Simulation summary

SrZn<sub>11</sub>Ga (C2/m, #12) by r2SCAN → ΔH<sub>f</sub> -0.13 eV atom⁻¹
Pd<sub>6</sub>AgZn (P4/mmm, #123) by r2SCAN → average Bader volume of Pd 15.6 Å³, average Bader volume of Ag 14.9 Å³, average Bader volume of Zn 11.1 Å³
C18H10BrFNNiS10 (P1) by r2SCAN+rVV10 → 11 component of the elastic stiffness tensor in Voigt notation 15.5 GPa, 12 component of the elastic stiffness tensor in Voigt notation 7.5 GPa, 13 component of the elastic stiffness tensor in Voigt notation 9.5 GPa, 22 component of the elastic stiffness tensor in Voigt notation 19.4 GPa, 23 component of the elastic stiffness tensor in Voigt notation 15.8 GPa, 33 component of the elastic stiffness tensor in Voigt notation 21.6 GPa
La<sub>2</sub>Mg<sub>4</sub>FeRh (Amm2, #38) by r2SCAN → nearest-neighbour bond length d(La–Rh) 2.66 Å, nearest-neighbour bond length d(Mg–Rh) 2.76 Å, nearest-neighbour bond length d(La–Fe) 2.80 Å, nearest-neighbour bond length d(Mg–Fe) 2.82 Å
NiZnSi (P4/nmm, #129) by HSE06 → calculated VBM–CBM gap 0.00 eV
Sr2Cu15Zn2 (R-3m) by r2SCAN → ΔH<sub>f</sub> -0.04 eV atom⁻¹
Co<sub>8</sub>In (I4/mmm, #139) by r2SCAN → average Bader volume of Co 11.4 Å³, average Bader volume of In 15.0 Å³
Ni<sub>7</sub>GaB<sub>2</sub> (I4/mmm, #139) by r2SCAN → mean Bader charge on nickel atoms 0.01 e, mean Bader charge on gallium atoms 0.46 e, mean Bader charge on boron atoms -0.26 e